Calculated properties

* monoclinic HfO2 [P21/c], vacancy–Sc complex (VO–ScHf), charge 0, spin 1/2, on the O site with 3 Hf at a mean 2.08 Å, about C1 symmetry, nucleus: O with 3 Hf at 2.05 to 2.11 Å, 2.11 Å from the atom with the most spin: r2SCAN on HSE06 geometries (remark: in a test radical the isotropic part was over 25% off the all-electron value) isotropic ¹⁷O HFCC -8.14 MHz, electron–nuclear dipolar coupling constant T for ¹⁷O (A∥ = A_iso + 2T) -3.37 MHz
* SiF4 adsorbed on a free monolayer of MoS2, with one top S in 16 missing, coverage 0.72 per nm², intact: ωB97M-V//r2SCAN+rVV10 (remark: not checked against measurements) energy of adsorption, negative when adsorption is favorable -0.28 eV
* gaseous PH(iPr), name: hydrido(isopropyl)phosphorus: binary-encounter-Bethe (BEB) theory on G0W0 levels//ωB97X-D3(BJ) (remark: this method missed its lab check) maximum total electron-impact ionization cross section 13.2 Å²
* β-Si3N4(0001) with 6.0 NH2 and 6.0 NH per nm², etch step (*N)2(*NH)SiCl + HCl(g) + H2O(g) → (*N)(*NH)SiCl2 + *NH + H2O(g) (HCl breaking the Si-N back bond (to *N), with H2O as the proton's relay), 1.50 nm² cell: HSE06-D3(BJ)//r2SCAN+rVV10 with a ωB97M-V cluster correction (remark: r2SCAN+rVV10 missed its lab check on barriers; a higher saddle may lie on the way; a proton is already shared or passed in the adsorbed state) activation energy E_a with respect to the adsorbed reactant state 3.24 eV
* α-cristobalite SiO2 (101) with silanol number α_OH = 4.9 nm⁻² (single silanols), C atom (in a molecule with no bond to the surface; bonded to O and Ru; one of 2 alike) of intact adsorbed RuCpEt(CO)2, coverage 0.61 per nm²: r2SCAN on r2SCAN+rVV10 geometries net Bader charge of the carbon atom in the ground state 0.96 e, atoms-in-molecules (AIM) charge on C with the core vacancy present and its charge counted 0.36 e, adsorbate's uptake of Bader electrons in response to core ionisation (overstates the charge transfer) 0.06, spread of the C 1s initial-state shifts across like atoms (highest minus lowest) 0.14 eV
* cubic AlSb, Cu at an interstitial site (Cu_i), charge +1, no free-carrier scattering, 1e20 defects/cm³: PBEsol (partly with r2SCAN force constants) + T-matrix and Boltzmann transport (remark: the same calculation in r2SCAN missed its lab check on dopants that give free carriers; the defect's scattering is probably a little low; rough, as an atom is too loosely held to be harmonic) phonon thermal conductivity at 300 K including only the defect's force-constant perturbation and not its mass 29.1 W m⁻¹ K⁻¹
* the gas-phase oxidative addition Pt(CH3)2(CO)2 + Cl2 → Pt(CH3)2Cl2(CO)2: CCSD(T)//ωB97X-D3(BJ) (remark: the same calculation in ωB97M-V missed its lab check on transition metals' reaction enthalpies) molar reaction enthalpy Δ_rH at T = 298 K -161.6 kJ/mol
* threefold-coordinated Ge with two Si and one Ge neighbours and an unpaired dangling bond, near SiO2 on relaxed Si0.5Ge0.5(001), 1.4 Å into the Si0.5Ge0.5 from interface 1, total charge 0, reaction: Ge• + H2 → Ge-H + H: HSE06 (remark: one path at one site in one model; an end point may not be fully relaxed; this method missed its lab check) reaction energy for infinitely separated reactants and products 1.49 eV
* bare Ru(0001), band of the skeletal bend at Ru bonded to C and 9 Ru (mixed with the skeletal bend at CH2 bonded to C and three Ru; antisymmetric Ru-C stretch of CH2 bonded to C and three Ru; one mode per cell) at the reacting site after the step ZnEt2 → ZnEt* + Et*, 1.0 nm² cell: PBEsol (remark: such values missed their lab check in r2SCAN+rVV10; the product may have lower forms) harmonic vibrational wavenumber ν̃ 332 cm⁻¹
* V_O + S near the interface of a-HfO2 on a-InGaZnO4, 5.7 Å into the amorphous HfO2 from interface 1: r2SCAN (remark: one site in one model; one charge is only metastable; the defect moves or rebonds away from this site; includes a wider rearrangement of the stack; the same calculation in HSE06 missed its lab check) trap energy E_T − E_V for the +1/0 transition, with respect to the a-InGaZnO4 valence band 1.57 eV
* corundum (Al2O3), vacancy–F complex (VO–FO), net spin 0 μB at charge -1 and 1 μB at charge -2: r2SCAN (remark: a lower electronic state was found; the same atoms are lower as another defect; from an extrapolated curve; such values missed their lab check) reorganization energy in charge state -2, from the optimized geometry of charge state -1 1.33 eV, Huang–Rhys factor in charge state -2, starting from the geometry of charge state -1 22
* clean Mo(110) surface, surface Mo atom (bonded to H and 10 Mo, and to Si of the adsorbate; level with the adsorbate-free surface's top heavy atom; one of 2 alike) beside intact adsorbed SiH3(NMe2), coverage 0.89 per nm²: PBEsol ΔSCF on r2SCAN+rVV10 geometries (remark: its lab check passed, but had no case like this; at best metastable, as a reacted form is lower) Mo 3d5/2 BE (vs. E_F, one-point calibration to experiment) 227.63 eV, Mo 3d5/2 chemical shift referenced to the substrate's own Mo 3d5/2 line -0.27 eV